Cobalt incorporated on the iron sublattice in rhombohedral BiFeO3 (1 in every 6 substituted) was studied in GGA-PBE, where its a equals 5.609 angstrom, its c equals 13.96 angstrom, its avg. dopant–NN distance (6 neighbors) equals 2.058 angstrom and its change in average atomic volume equals -0.719 %.
the ordered CdS0.8Se0.2 (11-20) surface in R3m, rhombohedral (8.3-Å-thick slab) was studied in PET-OMAD-S+D3(BJ) (machine-learned potential), where its γ_surf equals 0.62 J m-2.